According to r2SCAN, gallium impurity at the CSL Σ5 (310)[001] symmetric tilt boundary in fcc silver (solute coverage of one atom per 1.07 nm²) (remark: not checked against measurements) has a FS segregation energy with the solute in its most stable site on either fracture surface, substitutional site in bulk Ag as zero (negative = bound) of -0.27 eV.